{"formula": "monoclinic ZrO2", "sg": "P21/c, No. 14", "case": "Ir_Zr center, net magnetization 1 μB (q = 0), 0 μB (q = -1)", "xc": "HISS", "remark": "the host also self-traps holes; such values missed their lab check", "PL band width W(0 K) for hole capture by the -1 state [eV]": 0.55}
{"formula": "HfO2", "sg": "Pca21", "case": "Si on Hf's site next to Ta on Hf's site, in its lowest form at each charge", "xc": "r2SCAN", "remark": "not checked against measurements", "lowest eigenvalue of the elastic dipole tensor in charge state +1, with the Fermi level at the VBM (positive for lattice expansion) [eV]": -14.9, "middle eigenvalue of the elastic dipole tensor, charge state +1, E_F at the valence band maximum (positive for lattice expansion) [eV]": -4.0, "P_max(q = +1, E_F = E_VBM), largest eigenvalue of the elastic dipole tensor (positive = expansion) [eV]": 7.3}